At the PBEsol (partly with r2SCAN force constants) + T-matrix and Boltzmann transport level, a Se-on-C substitution (Se_C) in β-carborundum (defects of charge +2 at 1 × 10²⁰ cm⁻³, no scattering by free electrons or holes) (remark: the same calculation in r2SCAN missed its lab check on dopants that give free carriers; the defect's scattering is probably a little low; may not be converged in the phonon mesh) shows a lattice thermal conductivity κ_L at 300 K including only the force-constant perturbation of the defect of 309 W/mK. According to ωB97M-V/C-PCM//B3LYP-D4 with no outer waters and a literature proton hydration energy, the loss of H⁺ and H2O from the neutral complex [Ga(OH)3(H2O)2] to form [Ga(OH)4]⁻ in water (remark: the same calculation in ωB97M-V/SMD missed its lab check) has an acid ionization constant (pK_a) at 25 °C of 1.2. At the DFT (r2SCAN) level, Ag substituting for Al at the Σ3 (112)[1-10] symmetric tilt grain boundary in CsCl-type NiAl (1.24 solute atoms per nm²) (remark: not checked against measurements) shows a most-stable-site segregation energy, bulk NiAl same-site reference, negative when bound of -0.40 eV. At the DFT (r2SCAN) level, an O atom (bonded to 2 In and 1 Zn at 1.93 to 2.15 Å) in low-density amorphous InGaZnO4 (5.24 g/cm³) (quenched, defect-free, sample ID 3) (remark: such values missed their lab check; a learned potential made the glass) shows a C_Q(¹⁷O) of 4.57 MHz and an EFG tensor asymmetry of 0.38. According to HSE06 on r2SCAN geometries, F-doped In2O3 (Ia-3, 4.17% of O sites substituted, 1.9×10²¹ cm⁻³) (periodic dopants in charge state q = 0, undoped lattice parameters from r2SCAN, w/o SOC) (remark: not checked against measurements) has a doping-induced shift of the lowest VBM-derived level of -0.099 eV, a Bloch spectral weight of the lowest level of the split VBM of 35 %, a doping shift ΔE_v of the second-lowest-energy component of the split VB edge of -0.020 eV and a weight of the second-lowest split VBM level in the spectral function of 60 %. According to ωB97M-V/C-PCM//B3LYP-D4, the aqueous cleavage of the Si-N bond of Si(NH2)3-NHSi(CH3)3 (a cluster model of SiCN) by F⁻ (3 further explicit waters, etchant at 1 mol/L, associative path) (remark: this method missed its lab check; ωB97M-V's Si-N barriers are far below those from measured etch rates) has a Gibbs energy of activation at 25 °C taken as the largest increase from the reactants or any preceding minimum of 96.6 kJ/mol and a per-bond log10 TST rate (rate in s⁻¹) for 1 M etchant at T = 25 °C of -4.1. According to B3LYP-D4/C-PCM, the second intermediate in the aqueous cleavage of the Si-O bond of Si(OH)3-OSi(OH)3 (a cluster model of SiO2) by water (helped by NH4⁺) (3 further explicit waters, etchant at 1 mol/L, associative path; at this point: adduct) has an internuclear distance of the scissile Si–O bond to the leaving group of 1.679 angstrom. According to a mean-field microkinetic model on rev-vdW-DF2 (worse than guessing on published processes), thermal ALD of Mo3Si on Si-terminated Mo3Si(110) from MoCl5, then SiH4 (doses: 10 Pa for 2 s then 100 Pa for 10 s, with 5 s purges) (remark: this model missed its lab check; some by-products' volatility is assumed; etching; that may be false, as this functional puts deposition too far uphill; the amount may depend on the film's assumed reach) has a net Mo gain per ALD cycle at a substrate temperature of 400 °C of -3.4 atoms/nm² and a net Si gain per ALD cycle at a substrate temperature of 400 °C of -1.1 atoms/nm². At the DFT (r2SCAN) level, a Ga atom (bonded to 4 O; 1.81 Å from the defect) at an O vacancy (charge +2; the missing O was bonded to 1 Ga and 3 Zn; nearest metals Ga at 1.8 Å, Zn at 2.0 Å, Zn at 2.2 Å, Zn at 2.7 Å and In at 3.6 Å) in amorphous In-Ga-Zn oxide (In:Ga:Zn = 2:1:2) (remark: not checked against measurements; a learned potential made the glass; without the cell's charged background, about 0.2 eV higher per unit of positive charge; with the core hole its sign may differ) shows a Ga 1s binding energy shift without final-state effects, relative to the Ga average in the defect-free film of 0.00 eV and an initial-state Ga 1s core-level binding energy shift relative to the same atom in the defect-free structure of 0.30 eV. According to harmonic transition-state theory on r2SCAN+rVV10//rev-vdW-DF2, the splitting of surface-bound NH into adsorbed hydrogen and nitrogen atoms on Co(0001) (remark: the same calculation in rev-vdW-DF2 missed its lab check on barriers) has a log10 k_fwd (s⁻¹) at 200 °C of -1.3, a log10 k_fwd (s⁻¹) at 300 °C of 1.3, a log10 k_fwd (s⁻¹) at 400 °C of 3.1 and a log10(k_rev/s⁻¹) at 300 °C, per site at unit coverages of 3.9. At the optB88-vdW//rev-vdW-DF2 level, the reaction TaNF3* → TaF3* + N* on N-terminated ε-TaN(10-11) (remark: the same calculation in rev-vdW-DF2 missed its lab check) shows an activation energy from the adsorbed reactant of 3.98 eV. According to ωB97M-V/SMD//B3LYP-D4, the fourth transition state in the aqueous cleavage of the Ge-O bond of Ge(OH)F2-OGe(OH)3 (a cluster model of GeO2) by HCl (3 further explicit waters, etchant at 1 mol/L, its parts already together, associative path; at this point: Ge-O breaks) has a charge of the central Ge in Knizia's intrinsic atomic orbital scheme of 1.68 e and a net atomic charge of the leaving O from IAO population analysis of -0.85 e.